DFT results

Formula & Space group & System & Functional & Remark & Result \\
\hline
bare W(110) & - & reaction Hf(NMe2)4 → Hf(NMe2)3* + NMe2* (Hf(NMe2)4 = tetrakis(dimethylamido)hafnium) at a full inhibitor layer of butanethiol (bound by BuSH → C4H9* + S* + ½ H2; 2.7 per nm²), less one molecule per cell,, 1.48 nm² cell, gas at 10 Pa & transition-state theory on optB88-vdW//r2SCAN+rVV10 & not checked against measurements; with estimated vibrations & lg(k/s⁻¹) for the reaction starting from the adsorbed state, 250 °C 5.5 \\
gas-phase reaction RhI2 → RhI + I & - & - & a collision-limit estimate on CCSD(T)//PBE0-D3(BJ) & not checked against measurements; a ground state's spin is unsure; spin-orbit coupling is treated only roughly; a large T1 diagnostic; the program warned about an electronic state & log10 of an upper bound on the high-pressure rate constant in s⁻¹ at 200 °C -3.9; log10 of an upper bound on the high-pressure rate constant in s⁻¹ at 300 °C -0.4; log10 of an upper bound on the high-pressure rate constant in s⁻¹ at 400 °C 2.1 \\
gas-phase encounter complex of SiCl(CH$_{3}$)$_{3}$ and Si(O)(OSiH$_{3}$)$_{3}$ leading to SiCl(CH$_{2}$)(CH$_{3}$)$_{2}$ and Si(OH)(OSiH$_{3}$)$_{3}$ & - & doublet; second reactant: a molecular model of a non-bridging oxygen, which is an Si-O radical; surface modeled: silica & r2SCAN-D4//ωB97X-D3(BJ) & not checked against measurements & H$_{rel}$ (298 K, separated reactants as zero) -30.2 kJ/mol \\
polar orthorhombic hafnium(IV) oxide & Pca2$_{1}$ & F$_{O}$, O site with Hf coordination number 3 and average bond distance 2.10 Å, supercell moment 0 μB for charge +1, 1 μB for charge 0 & HISS & one charge is never the lowest (negative U); the host itself traps this carrier about as well; this method missed its lab check & (+/0) level relative to the valence band maximum 6.41 eV; donor ionization energy (+/0) 0.56 eV \\